Calculated properties

r2SCAN+rVV10 run on Si(100)-(2×1), with one Cl on each dimer atom, etch step (*Si)2(*SiCl)Si• + CF4(g) → (*Si)2(*SiCl)SiF + CF3(g) (the dangling bond taking F from CF4), 1.18 nm² cell finished: Δμ⊥ per cell (initial surface → TS, outward positive) = 0.30 e Å, Hirshfeld charge at the saddle point on the Si atom taking part in the reaction = 0.09 e, Hirshfeld charge at the saddle point on the C atom taking part in the reaction = 0.34 e, Hirshfeld charge at the saddle point on the F atom taking part in the reaction = -0.15 e, outward surface dipole change per cell from before to after the step, with any gas-phase product removed = -0.07 e Å
r2SCAN+rVV10 run on Ge(100)-(2×1), with one F on each dimer atom, etch step (*Ge)2(*GeF)GeF + F2(g) → (*Ge)2GeF2 + *GeF2 (F2 breaking the Ge-Ge dimer bond), 1.28 nm² cell finished: outward surface dipole change per cell from before to after the step, with any gas-phase product removed = -0.03 e Å